First-principles data

orthorhombic LiFe(CN$_2$)$_2$ [Pnnm], element: Fe by DFT (r2SCAN) -> range of the isomer shifts of ⁵⁷Fe's sites 0.00 mm/s, quadrupole splitting of ⁵⁷Fe 0.44 mm/s
monoclinic CuFeCl$_6$ [P2/m], element: Fe by DFT (r2SCAN) -> range of the isomer shifts of ⁵⁷Fe's sites 0.00 mm/s, quadrupole splitting of ⁵⁷Fe 0.04 mm/s